First-principles data

formula	case	functional	remark	200 °C forward rate constant, log10(k/s⁻¹)	300 °C forward rate constant, log10(k/s⁻¹)	400 °C forward rate constant, log10(k/s⁻¹)
H2O(ads) → OH(ads) + H(ads) on MoSi2(112) (tetragonal, Si termination, O precoverage 12.1 nm⁻²)	in-plane cell area 1.24 nm²	harmonic transition-state theory on r2SCAN+rVV10//rev-vdW-DF2	the same calculation in rev-vdW-DF2 missed its lab check on clean surfaces' barriers; the surface itself rearranges; the layer has a lower arrangement that the search missed; may include a further rebuilding of the surface	7.7	8.5	9.2